Within GGA-PBEsol, IrBe3 (space group Pmmn) is found to have a formation energy of -0.48 eV/atom. Zn2NiO3 (space group P-3m1) was studied in HSEsol, where its computed least direct gap equals 3.09 eV, its density equals 7.11 g/cm³ and its energy above competing phases equals 80 meV/atom. In3B4 (space group P-1) was studied in r²SCAN, where its density equals 5.66 g/cm³, its cohesive energy equals 4.52 eV/atom and its states at Fermi level equals 0.16 per eV per atom. Within r²SCAN+rVV10, CmPS$_3$ (space group #121) is found to have a formation energy of -1.14 eV/atom. Within r²SCAN, La$_4$O$_5$ (space group #166) is found to have a formation energy of -3.34 eV/atom. Within r²SCAN, ordered ScAs$_{0.5}$P$_{0.5}$ (space group #166) is found to have a formation energy of -1.64 eV/atom. Within r²SCAN, MgFeGa (space group Cmcm) is found to have a volume of 15.3 Å³/atom. SrRu2SiBi2 (space group P4mm) was studied in r²SCAN, where its computed band gap equals 0.00 eV. Within r²SCAN, NiCuSi$_2$ (space group #111) is found to have a formation energy of -0.26 eV/atom. Within r²SCAN+rVV10, Ti$_2$VSiP$_5$ (space group #14) is found to have a formation energy of -0.80 eV/atom. Within r²SCAN, CrNi2Ir (space group P42/mmc) is found to have a volume of 12.0 Å³/atom. Within r²SCAN+rVV10, La2NiSnS6 (space group P21/c) is found to have a formation energy of -1.51 eV/atom. ScHfSi (space group #129) was studied in r²SCAN, where its volume equals 18.9 Å³/atom. Within r²SCAN, GdIrSi (space group P213) is found to have a density of 10.27 g/cm³, an energy above competing phases of 30 meV/atom, a cohesive energy of 6.31 eV/atom and a states at Fermi level of 0.25 per eV per atom. Within r²SCAN, Cr$_5$Ge (space group #129) (nonmagnetic calculation) is found to have a density of 7.89 g/cm³, a cohesive energy of 3.32 eV/atom and a states at Fermi level of 0.829 per eV per atom. Sc2WOs4IrB2 (space group P4/mbm) was studied in GGA-PBEsol, where its magnetic moment equals 0.00 μB/atom. Within r²SCAN+U, CuMgFeO$_3$ (space group #8) is found to have a density of 4.92 g/cm³ and an energy above competing phases of 31 meV/atom. Within r²SCAN, ordered Ba$_{0.75}$Ca$_{1.25}$Si (space group #6) is found to have a formation energy of -0.52 eV/atom. BiRuO$_5$ (space group #15) was studied in r²SCAN+rVV10, where its density equals 7.16 g/cm³, its energy above competing phases equals 154 meV/atom, its cohesive energy equals 4.28 eV/atom and its states at Fermi level equals 0.36 per eV per atom. Within GGA-PBEsol, Ba$_3$Fe$_2$ZrTi$_2$Ge$_2$N$_6$ (space group #129) is found to have a density of 6.29 g/cm³, an energy above competing phases of 33 meV/atom and a states at Fermi level of 0.32 per eV per atom. YFe$_2$AlC (space group #63) (u: 5.0, j: 0.7, double counting: fixed, bands: pbesol, kelvin: 600) was studied in PBEsol+DMFT at 600 K with U = 5 eV, J = 0.7 eV and a fixed double counting, where its magnetic ions' share of the states at the poorer edge of the gap by DMFT, taken as 0 if there is no gap or a wide band sets it equals 0.00 %. Within r²SCAN, Y$_3$Ni$_6$N (space group #221) is found to have a density of 6.56 g/cm³, an energy above competing phases of 361 meV/atom, a cohesive energy of 4.82 eV/atom and a states at Fermi level of 0.77 per eV per atom. Li2CrNb2S6 (space group P-3m1) was studied in r²SCAN+rVV10, where its lead of the lowest order, collinear or not, over parallel spins equals 40 meV per magnetic atom. The (10-10) surface plane of KMnP (space group #194) was studied in r²SCAN (remark: perhaps lowered by a distortion), where its surface energy equals 0.46 J/m2.